## gaseous HfCp2(NH2)2⁻, doublet, anion of: diamidobis(cyclopentadienyl)hafnium
ωB97X-D3(BJ) results
remark: more diffuse functions might bind the anion more; the ion is at best metastable
net Hirshfeld charge on the Hf atom: 0.48 e
sum of Hirshfeld atomic charges over each C5H5 ligand: -0.41 e
Hirshfeld partial charge of each amido group: -0.33 e
integrated spin density on the Hf atom (Hirshfeld partitioning): 0.51
Hirshfeld spin population on each cyclopentadienyl ligand: 0.20
sum of Hirshfeld atomic spin populations within each NH2 ligand: 0.04

## gaseous HfMe(NMe2)2⁻, singlet, anion of: bis(dimethylamido)(methyl)hafnium
ωB97X-D3(BJ) results
net Hirshfeld charge on the Hf atom: 0.15 e
Hirshfeld charge on the CH₃ ligand: -0.41 e
minimum q<sub>Hirshfeld</sub> among the NMe₂ ligands: -0.39 e
maximum Hirshfeld charge among the dimethylamido ligands: -0.35 e

## gaseous Hf(NMe2)2(OMe)⁻, singlet, anion of: bis(dimethylamido)(methoxo)hafnium
ωB97X-D3(BJ) results
net Hirshfeld charge on the Hf atom: 0.17 e
minimum q<sub>Hirshfeld</sub> among the NMe₂ ligands: -0.42 e
maximum Hirshfeld charge among the dimethylamido ligands: -0.37 e
q<sub>Hirshfeld</sub>(OMe): -0.38 e

## gaseous HfH(NMe2)2⁺, singlet, cation of: bis(dimethylamido)hydridohafnium
ωB97X-D3(BJ) results
net Hirshfeld charge on the Hf atom: 1.01 e
Hirshfeld charge of the lone H atom attached to the central Hf atom: -0.16 e
net charge on each dimethylamido ligand from Hirshfeld population analysis: 0.07 e

## gaseous HfClBr, name: bromochlorohafnium
ωB97X-D3(BJ) results
net Hirshfeld charge on the Hf atom: 0.42 e
net Hirshfeld charge on the Cl atom: -0.22 e
net Hirshfeld charge on the Br atom: -0.20 e

## gaseous Hf(OMe)2⁻, doublet, anion of: dimethoxohafnium
ωB97X-D3(BJ) results
net Hirshfeld charge on the Hf atom: -0.20 e
q<sub>Hirshfeld</sub> per OCH₃ ligand: -0.40 e
integrated spin density on the Hf atom (Hirshfeld partitioning): 1.00
Hirshfeld spin population of each OMe group: 0

## gaseous Hf(OEt)2⁺, doublet, cation of: diethoxohafnium
ωB97X-D3(BJ) results
net Hirshfeld charge on the Hf atom: 1.04 e
Hirshfeld charge on each ethoxo ligand: -0.02 e
integrated spin density on the Hf atom (Hirshfeld partitioning): 0.97
Hirshfeld spin population on each ethoxo ligand: 0.01

## gaseous Hf(MeCp)2(OMe), name: methoxobis(methylcyclopentadienyl)hafnium
ωB97X-D3(BJ) results
net Hirshfeld charge on the Hf atom: 0.43 e
least positive Hirshfeld charge on one methylcyclopentadienyl ligand: -0.10 e
most positive Hirshfeld charge on one methylcyclopentadienyl ligand: -0.08 e
q<sub>Hirshfeld</sub>(OMe): -0.25 e
integrated spin density on the Hf atom (Hirshfeld partitioning): 0.72
lowest Hirshfeld spin population on one methylcyclopentadienyl ligand: 0.13

## gaseous HfCpH3, name: (cyclopentadienyl)trihydridohafnium
ωB97X-D3(BJ) results
net Hirshfeld charge on the Hf atom: 0.56 e
charge on the Cp moiety from Hirshfeld population analysis: 0.05 e
Hirshfeld partial charge of each terminal H ligand at the Hf center: -0.20 e

## gaseous HfCp(OH), name: (cyclopentadienyl)(hydroxo)hafnium
ωB97X-D3(BJ) results
net Hirshfeld charge on the Hf atom: 0.33 e
charge on the Cp moiety from Hirshfeld population analysis: -0.11 e
sum of Hirshfeld atomic charges over the OH ligand: -0.23 e

## gaseous HfCl3(NCO)⁻, doublet, anion of: trichloro(isocyanato)hafnium
ωB97X-D3(BJ) results
net Hirshfeld charge on the Hf atom: 0.44 e
per-atom Cl Hirshfeld charge: -0.33 e
Hirshfeld charge on the isocyanato ligand: -0.46 e
integrated spin density on the Hf atom (Hirshfeld partitioning): 0.84
Hirshfeld spin population per Cl atom: 0.04
Hirshfeld spin population on the isocyanato ligand: 0.05

## gaseous Hf(SiMe3)(OMe)3, name: trimethoxo(trimethylsilyl)hafnium
ωB97X-D3(BJ) results
net Hirshfeld charge on the Hf atom: 0.73 e
Hirshfeld charge on the trimethylsilyl ligand: -0.14 e
q<sub>Hirshfeld</sub> per OCH₃ ligand: -0.20 e

## gaseous Hf(O)H⁻, singlet, anion of: hydridooxohafnium
ωB97X-D3(BJ) results
net Hirshfeld charge on the Hf atom: -0.15 e
net Hirshfeld charge on the O atom: -0.58 e
net Hirshfeld charge on the H atom: -0.27 e

## gaseous HfH(iPr)3⁻, doublet, anion of: hydridotriisopropylhafnium
ωB97X-D3(BJ) results
remark: the ion is at best metastable
net Hirshfeld charge on the Hf atom: 0.40 e
Hirshfeld charge of the lone H atom attached to the central Hf atom: -0.27 e
least positive Hirshfeld charge on one isopropyl ligand: -0.39 e
most positive Hirshfeld charge on one isopropyl ligand: -0.37 e
integrated spin density on the Hf atom (Hirshfeld partitioning): 0.79
integrated spin density on the monoatomic H ligand of the central Hf (Hirshfeld partitioning): 0.03

## gaseous HfF⁻, triplet, anion of: hafnium monofluoride
ωB97X-D3(BJ) results
remark: more diffuse functions might bind the anion more; the ion is at best metastable
net Hirshfeld charge on the Hf atom: -0.67 e
net Hirshfeld charge on the F atom: -0.33 e
integrated spin density on the Hf atom (Hirshfeld partitioning): 1.99
integrated spin density on the F atom (Hirshfeld partitioning): 0.01

## gaseous HfF2(OH)2, name: difluorodihydroxohafnium
ωB97X-D3(BJ) results
net Hirshfeld charge on the Hf atom: 0.96 e
per-atom F Hirshfeld charge: -0.29 e
net Hirshfeld charge per coordinated OH group: -0.19 e